Formula  Symmetry  Case  Theory  Formation energy [eV]
Rb3OI  P6_3/mmc  neutral missing O atom, 30-atom cell, chemical potentials of the pure elements  MACE-MPA-0 (machine-learned potential)  3.69